Within PBEsol on HSE06 geometries, the (Al_Hf + Ta_Hf) complex in polar orthorhombic HfO2 (space group No. 29) (charge +1, spin 1/2, about C1 symmetry, nucleus: Ta with 7 O at 1.93 to 2.26 Å, part of the defect, 4.19 Å from the atom with the most spin) (remark: transition-metal guests' couplings missed their lab check; the PAW potential made test molecules' isotropic parts too large; the electron may be partly the host's own; the isotropic part lacks core polarization) is found to have an isotropic part a_iso of the ¹⁸¹Ta hyperfine tensor of -0.06 MHz. Within ωB97M-V with measured sublimation enthalpies, the reaction MoCp2Cl2(g) + 10/9 O3(g) → Mo(s) + 4/3 CpH(g) + 10/3 CO(g) + 2 HCl(g) (remark: this method missed its lab check) is found to have a ΔHr at 298 K of -6.18 eV. Within HSE, a gallium dangling bond back-bonded to three N atoms with an H atom added, near the interface of Si3N4 on GaN(1-100) (0.6 Å into the GaN from interface 1) (remark: one site in one model; this method missed its lab check) is found to have an isotropic hyperfine coupling constant A_iso of the 14N nucleus with the most spin density, charge state +1 of 22.3 MHz. Within RPBE-D3//r²SCAN+rVV10, AlMe2(OiPr) adsorbed on a free monolayer of WSe2 (coverage 0.66 per nm², intact) (remark: not checked against measurements; counts from the monomer, though the vapour can be largely dimers) is found to have a binding energy to the surface (negative if bound) of -0.76 eV. Within HSE, interstitial C near the interface of amorphous SiO2 on amorphous InGaZnO4 (1.4 Å into the amorphous InGaZnO4 from interface 2, bonded to 1 Ga + 2 O at charge +2, bonded to 2 O + 1 Zn at charge 0) (remark: one site in one model) is found to have a total spin magnetic moment (q = +1) of 1 μB, a shortest bond length of the C atom, to O, charge state +1 of 1.251 angstrom, an IAO charge of the C atom, charge state +1 of 0.31 e and a Hirshfeld spin population of the most spin-polarized atom, In, charge state +1 of 0.28 μB. The bound vacancy–bromine pair in Ta (space group No. 229) was studied in PBEsol on rescaled r²SCAN geometries (remark: not checked against measurements), where its log10 of the vacancy concentration per host atom required to trap 50% of the Br at 100 °C equals -71.9, its log10 of the vacancy concentration per host atom required to trap 50% of the Br at 400 °C equals -40.6 and its log10 of the vacancy concentration per host atom required to trap 50% of the Br at 800 °C equals -26.2. Within GGA-PBEsol, the band of the skeletal bend at N bonded to two C and Hf (mixed with the skeletal bend at Hf bonded to N and three O; one mode per cell) at the reacting site after the step (O)2Hf(NEtMe)2* + H2O → (O)2Hf(NEtMe)(OH)* + HNEtMe (earlier: Hf(NEtMe)4 binds at O-H and loses NEtMe as HNEtMe, then the grafted group loses NEtMe as HNEtMe to another O-H) on amorphous SiO2 with 4.1 OH per nm² (1.5 nm² cell) (remark: such values missed their lab check in r2SCAN+rVV10; one small patch, and a learned potential made the glass; the product may have lower forms) is found to have a harmonic vibrational frequency of 421 cm^-1. Sb-site-doped InSb (F-43m) with 4.5×10²⁰ Sn atoms per cm³ (3.12% of that sublattice) (periodic array of neutral dopants, at the undoped r2SCAN+rVV10 lattice, no spin-orbit coupling) was studied in LAK on r²SCAN geometries (remark: not checked against measurements), where its band velocity at EF normalised to the undoped value after correction for band folding by the dopant array equals 1.01, its Bloch spectral weight of the unfolded band at the Fermi level EF equals 89 %, its Sn contribution to the band at the Fermi level equals 6.1 % and its projected weight of the undoped band on the atom to be replaced, at the Fermi surface equals 2.4 %. Within rev-vdW-DF2, gaseous FePb2(hfac)6 (from the crystal with space group P-1, 1 formula unit per primitive cell, an ordered model of a disordered crystal) is found to have an electric dipole moment of 0.00 D, a mean distance between bonded lead and oxygen atoms of 2.420 angstrom and a mean distance between bonded iron and oxygen atoms of 2.057 angstrom. amorphous GeSe with one added Ir atom (charge 0, mean over cells' lowest sites) was studied in DD-PBE0 on r²SCAN geometries (remark: not checked against measurements; a learned potential made the glass; charge or spin leaves the guest in some cells; an electronic state is unsure), where its E_sol (ref. free Ir atom) equals -7.54 eV. gaseous ZrHCl2 (name: dichlorohydridozirconium) was studied in G0W0@ωB97X-D3(BJ)//ωB97X-D3(BJ) (remark: not checked against measurements), where its binding energy of occupied level 7 counted down from the HOMO, degenerate levels counted once equals 24.6 eV, its binding energy of occupied level 8 counted down from the HOMO, degenerate levels counted once equals 37.9 eV and its binding energy of occupied level 9 counted down from the HOMO, degenerate levels counted once equals 38.5 eV. Cr_C in zinc-blende SiC (charge +2, 2 unpaired electrons, Cr relaxed off the site, like an interstitial beside a vacancy, no free-carrier scattering, 1e20 defects/cm³) was studied in PBEsol (partly with r²SCAN force constants) + T-matrix and Boltzmann transport (remark: the same calculation in r2SCAN missed its lab check on dopants that give free carriers; the defect's scattering is probably a little low; leaves out scattering by the defect's spin or reorientation; may not be converged in the phonon mesh; from a small supercell, whose images affect the defect strongly; the force constants are rough; sensitive to a small gap between the defect's levels), where its drop in κ_lat at T = 300 K equals 74 % and its added lattice thermal resistivity Δ(1/κL) at 300 K equals 5.9 m K/kW. Within transition-state theory with Eckart tunneling on PW6B95-D3(BJ)//ωB97X-D3(BJ), the gas-phase formation of SiCl4 and HF from SiCl3F and HCl by protonolysis (remark: the same calculation in ωB97M-V missed its lab check on rates) is found to have a log10 of the bimolecular rate constant in cm³/(molecule·s) at 100 °C (high-pressure limit) of -37.3, a log10 of the bimolecular rate constant in cm³/(molecule·s) at 200 °C (high-pressure limit) of -32.2, a log10 of the bimolecular rate constant in cm³/(molecule·s) at 300 °C (high-pressure limit) of -28.8 and a log10 of the bimolecular rate constant in cm³/(molecule·s) at 400 °C (high-pressure limit) of -26.4. Within HISS, Mg_B in h-BN (net spin 1 μB at charge 0 and 0 μB at charge -1) (remark: it has rearranged away from the named sites; such barriers missed their lab check, and real ones can be far lower) is found to have a Marcus barrier for valence-band hole capture by the -1 charge state of 0.65 eV. Within PBEsol on HSE06 geometries, Ag on Zr's site in monoclinic ZrO2 (space group P21/c) (charge +2, spin 1/2, about C1 symmetry, nucleus: O with 3 Zr at 2.17 to 2.24 Å, with the most spin) (remark: a lower, rearranged state exists) is found to have a ¹⁷O A_iso of -22.8 MHz, an anisotropic part b of the ¹⁷O hyperfine interaction (A∥ = a_iso + 2b) of -82.4 MHz, a CQ(¹⁷O) of -7.86 MHz and a ∫(ρ↑ − ρ↓) dV over the atom's Voronoi cell of 0.550 electrons. Cr migration by the interstitial mechanism in TiSi2 (space group Fddd) (axes a < b < c) was studied in r²SCAN, where its QB(Cr, TS) from Bader charge analysis equals -0.55 e, its magnetic moment of Cr at the transition state equals 0 μB, its relaxation volume at the saddle point equals 20.9 Å^3, its d_min(Cr-Si) at the TS equals 2.13 angstrom and its d_min(Cr-Ti) at the TS equals 2.48 angstrom.